Compound & Space group & Functional & Formation energy from the elements [eV/atom] & observed \\
\hline
tetragonal Al$_2$S$_3$ & I4$_1$md, tetragonal & vdW-DF2 & -1.35 & Al2S3 (P61): formation enthalpy = -172.9 kcal/mol (298 K, combustion microbomb calorimetry) \\
tetragonal ordered Sn$_{0.5}$Ge$_{0.5}$O$_2$ & I4$_1$md, tetragonal & HSE06 & -1.64 & - \\